At the PBEsol on HSE06 geometries level, Cu substituting for Zr (Cu<sub>Zr</sub>) in monoclinic zirconia in P2<sub>1</sub>/c (charge +1, spin 1, about C1 symmetry, nucleus: Zr with 7 O at 2.04 to 2.36 Å, 2.36 Å from the atom with the most spin) (remark: hardly checked against measurements for such a metal; a lower, rearranged state exists; the isotropic part is numerically unsure by about 3 MHz; the isotropic part lacks core polarization) shows an isotropic hyperfine parameter a for zirconium-91 of 6.47 MHz.